Computed values

| Crystal | Space group | Method | Remark | Energy of mixing from NaGeCl3 and NaSnCl3 in the R3c structure [meV/atom] |
|---|---|---|---|---|
| Na$_2$SnGeCl$_6$ | R3 | HSE06 hybrid DFT | doubtful: it includes the strain energy of another functional's geometry | 2.107 |